Q: What does r²SCAN give for an H atom (neighbours Zn at 1.69 Å (which has 4 O), In at 2.43 Å (4 O); nearest O at 2.27 and 2.60 Å) with the most spin in its sphere at interstitial H (charge 0; as H on metal; nearest metals Zn at 1.7 Å, In at 2.4 Å, Zn at 2.7 Å, Zn at 3.0 Å and Zn at 3.8 Å) in amorphous InGaZnO₄ with a low mass density of 5.53 g cm⁻³ (remark: a learned potential made the glass; the structure isn't a minimum in HSE06; this form is never the stable one in HSE06)?
A: The isotropic hyperfine coupling a_iso(¹H) is 829 MHz, the principal value of A(¹H) with the smallest magnitude is 827 MHz, the middle eigenvalue of the ¹H hyperfine matrix (ordered by magnitude) is 830 MHz and the largest-magnitude principal value of the ¹H hyperfine tensor is 832 MHz.